Simulation summary

| Formula | Method | Energy relative to the initial configuration [eV] |
|---|---|---|
| Si: silicon with 1 C, 1 P and 1 H added, and 1 Si removed, in charge state +2, structure 4db4a7 | PBEsol | 1.33 |
| GaN: the GaN(10−10) surface with 2 Cl and 1 H added, structure 031f64 | PBEsol | 2.22 |
| SiO2: α-quartz with 1 C and 2 H added, in charge state +2, structure 613c51 | PBEsol | -4.54 |
| HfO2: monoclinic HfO2 with 1 Al added, and 1 Hf and 2 O removed, in charge state +1, structure 6b77eb | r2SCAN | -0.37 |